Task: estimate the DFT-HSE06 result for V_O defect in amorphous In-Zn oxide, In/Zn = 1/1 (simulation cell of 162 atoms, sample ID 7) (remark: a learned potential made the glass; not checked against measurements; corrected for the glass's own relaxation).
Answer: long-range migration barrier from the lowest-energy site, charge state +2 1.44 eV

Task: estimate the PBEsol (partly with r2SCAN force constants) + T-matrix and Boltzmann transport result for S on N's site in wurtzite AlN in P63mc (charge +1, no free-carrier scattering, 1e20 defects/cm³, averaged over directions) (remark: the same calculation in r2SCAN missed its lab check on dopants that give free carriers; the defect's scattering is probably a little low).
Answer: lattice thermal conductivity κL at 200 K 276 W/m·K, lattice thermal conductivity κL at 400 K 129 W/m·K and lattice thermal conductivity κL at 600 K 87.0 W/m·K

Q: What does HSE06 on r2SCAN+rVV10 geometries give for a free-standing (010) film of 2 cation layers cut from monoclinic (P21/c) Hf0.5Zr0.5O2 (Hf and Zr in alternate planes, bare) (remark: this method missed its lab check; it may have no barrier to the lower form; only metastable; the k-mesh can miss a band edge)?
A: The ionization energy (IE) from the bulk VBM to the higher of the two faces' vacuum levels is 8.45 eV and the IP (bulk VBM, lower-vacuum-level side) is 8.22 eV.

Q: What does HSE06 on r2SCAN geometries give for diamond-structure Si (Fd-3m) in which Sb replaces 1.85% of the atoms (N_Sb = 9.2×10²⁰ cm⁻³) (neutral dopants on a regular lattice, r2SCAN cell of the dopant-free crystal, SOC off) (remark: this method missed its lab check)?
A: The electron effective mass from the plasma frequency (undoped host, rigid bands, same n) is 0.355 m₀ and the bare plasma energy for the same number of electrons in the rigid bands of the undoped host is 1.89 eV.

Q: What does r2SCAN ΔSCF on r2SCAN+rVV10 geometries give for a Cl atom (bonded to B, and to Al of the surface; Cl-B 1.88 Å, Cl-surface Al 2.59 Å) of intact adsorbed BCl3 on a-Al2O3 with F coverage of 7.2 nm⁻² (at a coverage of 0.90/nm²) (remark: its lab check passed, but had no case like this; one small patch, and a learned potential made the glass; the surface is metastable, as it has a lower form; partly dissociated, with a bond stretched by over 18%; at best metastable, as a reacted form is lower; a bond of the surface opens)?
A: The Cl 2p3/2 binding energy (referenced to the vacuum level of the adsorbate-free surface, calibrated to one measured line) is 206.03 eV.

Task: estimate the scalar-relativistic MP2 result for the Ni–Te pair (neutral atoms, isolated) (energies in the center-of-mass system, collision at zero impact parameter, lowest state found) (remark: not checked against measurements; far from CCSD(T), as second order isn't enough).
Answer: minimum internuclear distance at a collision energy of 10 eV 1.529 Å

Task: estimate the DFT-r2SCAN result for an O atom (bonded to 1 In, 1 Ga and 1 Zn; 2.43 Å from the defect) at interstitial H (charge -1; as H on metal; nearest metals Ga at 1.6 Å, Zn at 1.8 Å, Ga at 2.9 Å, In at 3.0 Å and Ga at 3.2 Å) in non-crystalline InGaZnO4 (remark: such values missed their lab check; a learned potential made the glass; usually not the lowest form at this charge).
Answer: electric quadrupole coupling constant C_Q of the O-17 nucleus 5.38 MHz and quadrupolar asymmetry 0.38

Task: estimate the DFT-r2SCAN result for an O atom (bonded to 1 In, 1 Ga and 1 Zn; 2.93 Å from the defect) at an O vacancy holding one H (charge -1; as H on metal; the missing O was bonded to 1 In, 1 Ga and 1 Zn; nearest metals Zn at 1.8 Å, In at 1.8 Å, In at 2.8 Å, In at 2.9 Å and Ga at 3.1 Å) in amorphous indium gallium zinc oxide with an atomic ratio of In:Ga:Zn = 4:2:3 (remark: not checked against measurements; a learned potential made the glass; metals trap two of the electrons, and in HSE06 such forms are almost never as stable as charge +1; without the cell's charged background, about 0.2 eV higher per unit of positive charge; with the core hole its sign may differ).
Answer: initial-state oxygen 1s core-electron binding energy minus its mean value in the film without defects 0.04 eV and initial-state contribution to the O 1s binding energy shift, referenced to the same atom with no defect present 0.17 eV

Q: What does DLPNO-CCSD(T)/CBS//B3LYP-D4 plus ωB97M-V/SMD solvation give for the aqueous-phase water attack that cleaves the Si-O bond of a low-k carbon-doped oxide model (the Si(CH3)3-OSiH3 cluster) (model with 3 extra explicit waters, reacting directly in pure water without forming an adduct) (remark: this method missed its lab check)?
A: The ΔG(separated reactants → reactant complex) at 25 °C is 24.3 kJ/mol, the ΔG‡ relative to separated reactants (Si-O forming, Si-O breaking, 4 H transfers, 25 °C) is 163.6 kJ/mol and the relative free energy of the product complex (PC) at 25 °C, with the sum of the isolated reactants set to zero is 35.5 kJ/mol.

Task: estimate the PBEsol on r2SCAN geometries result for 1/3[1-100](0001) slip in hexagonal BeO (beryllia) in P6_3mc (glide-set slip) (remark: not checked against measurements).
Answer: unstable SFE with out-of-plane relaxation only 1718 mJ/m² and generalised stacking fault energy at complete slip, with relaxation restricted to the normal direction 70.1 mJ/m²

Task: estimate the one-shot HSE06 on r2SCAN+rVV10 orbitals and geometries result for a free-standing (111) slab of cubic (Fm-3m) HfO2 with 5 cation layers (at +3% biaxial strain, bare, held to its symmetry) (remark: not checked against measurements; keeps its phase only while its symmetry is held; the k-mesh can miss a band edge).
Answer: electron affinity measured from the bulk EC to the mean of the two surface vacuum levels 2.23 eV

Task: estimate the transition-state theory on ωB97M-V//r2SCAN+rVV10 result for HfCl4 adsorbed on a full inhibitor layer of butanethiol (bound by BuSH + OH* → C4H9S* + H2O; 3.0 per nm²) on hydroxylated m-ZrO2(-111) surface (4.5 bridging OH/nm²) (1.33 nm² slab cell, gas phase at 10 Pa) (remark: not checked against measurements; with estimated vibrations).
Answer: log10 of the equilibrium site occupancy (fraction of sites) by the intact molecule at 250 °C, neglecting reactions 0.0